Calculated properties

Q: What does PBEsol give for ScInN2 in P3m1 (remark: without LO-TO splitting)?
A: The highest-frequency Γ mode without LO–TO splitting is 560 cm^-1.

Q: What does PBEsol give for Zr<sub>2</sub>MoN<sub>3</sub> in #164 (+2% biaxial strain parallel to (0001), zero out-of-plane strain)?
A: The DOS within ~0.2 eV of E<sub>F</sub> is 0.561 states/eV per atom, the strain energy E<sub>s</sub> is 15.93 meV atom⁻¹ and the mean in-plane stress (negative in compression) is 11.20 GPa.

Q: What does PBEsol give for Ni3Cd3Se4 in Pm?
A: The formation enthalpy is -0.2 eV per atom.

Q: What does BLYP give for Sr2Hg2CTe in P-6?
A: The DOS within ~0.4 eV of E<sub>F</sub> is 0.270 states/eV per atom.

Task: estimate the optB88-vdW result for ZrZn2 in Fd-3m (on the lattice of TaZn2).
Answer: electronic DOS g(E<sub>F</sub>) 1.352 states/eV per atom

Task: estimate the PBEsol result for ZrV2 in I4/mmm.
Answer: density 6.651 g/cc, average nearest-neighbour interatomic distance 2.636 Å, a-axis lattice constant 3.134 Å, cell length c 9.815 Å and average distance from the V site to its 13 nearest neighbors 2.861 Å
When ZrV2 (Fd-3m) is measured, the density is 6.4 g/cm³.

Q: What does HSE06@PBE give for W<sub>2</sub>Mo<sub>2</sub>S<sub>3</sub>Te<sub>5</sub> in #6 (uniaxial strain ε = -1.5% along [100])?
A: The computed band gap E<sub>g</sub> is 1.2 eV.

Task: estimate the PET-OMat-S (machine-learned potential) result for Au<sub>3</sub>Si in #225.
Answer: formation enthalpy 0.1 eV per atom